Calculated properties

r2SCAN+rVV10 run on bilayer of ZrSSe (Se-Zr-S from the bottom) on ZrSSe (S-Zr-Se from the bottom) sliding from AbC AcB to AbC BaC stacking, sites lettered from the bottom, anions in capitals (remark: not checked against measurements) finished: lattice parameter fixed to that of the isolated monolayer = 3.733 angstrom, size of the electrostatic potential jump across an isolated ZrSSe layer strained to this lattice = 0.072 V, change in the electrostatic potential jump, upper minus lower vacuum = -142.5 mV, switchable out-of-plane polarization P_2D (half the absolute change in dipole per area) = 0.631 pC/m, interlayer cohesive energy = 16.57 meV/Å², activation energy for interlayer sliding = 13.24 meV per unit cell